CsMoN2 in Fd-3m | r2SCAN | volume 20.5 A^3/atom
MgHfIr2 in P4/mmm, no. 123 | r2SCAN | volume 16.1 A^3/atom
Ca2GaSbO6 in P21/c | r2SCAN | volume 11.4 A^3/atom
Nb4ZnC3 in R-3m, no. 166 | r2SCAN | volume 12.9 A^3/atom
Ta3SeI7 in P63mc | rev-vdW-DF2 | volume 30.7 A^3/atom
BaTaTe3 in P63/mmc, no. 194 | r2SCAN+rVV10 | volume 32.1 A^3/atom
Na2HgSnTe4 in I-4, no. 82 | r2SCAN+rVV10 | volume 37.3 A^3/atom
Tm2CdGe2 in P4/mbm, no. 127 | r2SCAN | volume 21.3 A^3/atom